Calculated properties

* α-cristobalite SiO2(101) with 4.9 single silanols per nm², reaction O-Ga(NMe2)2* + H → O-Ga(NMe2)(NMeCH2)* + H2 (hydrogen abstraction by a radical; following O-H* + Ga(NMe2)3 → O-Ga(NMe2)2* + HNMe2; the grafted Ga is bonded to one O and one OH of the surface), 1.63 nm² cell: r2SCAN+rVV10 (remark: not checked against measurements; includes a rearrangement after desorption) energetic span δE, max(E_j − E_i) with state j after state i, desorption included 0.02 eV